Computed values

crystal & symmetry & case & theory & remark & highest Γ-point phonon frequency [cm⁻¹] \\
\hline
Bi1 Co1 & No. 194 & - & GGA-PBEsol & without LO-TO splitting & 228 \\
Cs1 In2 K1 Pb2 & No. 99 & - & MACE-MPA-0 (machine-learned potential) & without LO-TO splitting & 103 \\
Ca2 F2 Na2 Se1 Te1 & No. 99 & - & SevenNet-0 (machine-learned potential) & without LO-TO splitting & 309 \\
As4 Hg2 Pb1 Sn1 & No. 121 & on the lattice of Hg2SnGeAs4 & GGA-PBEsol & without LO-TO splitting & 240 \\
MgNbCo2 & P4/mmm & on the lattice of MgNbPt2 & HSE & without LO-TO splitting & 232 \\
Pt1 V5 & No. 65 & - & GGA-PBEsol & without LO-TO splitting & 325 \\
Ag5 Hf1 & No. 189 & - & PET-OMAD-S (machine-learned potential) & without LO-TO splitting & 163 \\
Rb2InBiI6 & R3 & - & GGA-PBEsol & without LO-TO splitting & 107 \\